the reaction Ti(CH3)2* → Ti(CH3)* + CH3* on N/Ti-terminated TiN(100)
functional: optB88-vdW//rev-vdW-DF2
remark: the same calculation in rev-vdW-DF2 missed its lab check
energy barrier for the surface reaction from the adsorbed initial state: 1.53 eV

reaction Ru(chd)* → Ru* + chd* on Ru(10-11), chd: 1,3-cyclohexadiene
functional: r²SCAN+rVV10//rev-vdW-DF2
remark: the same calculation in rev-vdW-DF2 missed its lab check; DFT didn't follow the whole path
energy barrier for the surface reaction from the adsorbed initial state: 1.26 eV

reaction Ru(acac)* → Ru(CH3C(O)CC(CH3)O)* + H* on Al-terminated RuAl(100), acac: acetylacetonate
functional: rev-vdW-DF2
remark: this method missed its lab check; the barrier may be too low, as DFT didn't follow the whole path
energy barrier for the surface reaction from the adsorbed initial state: 1.26 eV

AlH* + * → Al* + H* on Ir(111), with * a surface site
functional: rev-vdW-DF2
remark: this method missed its lab check; an earlier saddle may be higher
energy barrier for the surface reaction from the adsorbed initial state: 0.14 eV

the reaction OCHNCH(O)CO* → OCHNCHCO* + O* on Cu(111)
functional: r²SCAN+rVV10//rev-vdW-DF2
remark: the same calculation in rev-vdW-DF2 missed its lab check
energy barrier for the surface reaction from the adsorbed initial state: 0.78 eV

H2(ads) → 2 H(ads) on Mo(321) covered with 5.4 SiCl nm⁻², 1.11 nm² of surface per periodic cell
functional: rev-vdW-DF2
remark: this method missed its lab check on clean surfaces' barriers; an adsorbed state may be short-lived; it may split as it lands; the layer is metastable
energy barrier for the surface reaction from the adsorbed initial state: 0.16 eV

elementary step CH3CHCH2* + * → CH2CHCH2* + H* on Rh(211)
functional: RPBE//rev-vdW-DF2
energy barrier for the surface reaction from the adsorbed initial state: 0.23 eV
apparent activation barrier, referenced to the gas-phase reactant: -0.53 eV

the reaction SiH3F* → SiH3* + F* on W(110)
functional: rev-vdW-DF2
remark: this method missed its lab check; it probably has a faster way to split
energy barrier for the surface reaction from the adsorbed initial state: 0.64 eV
apparent activation barrier, referenced to the gas-phase reactant: -2.08 eV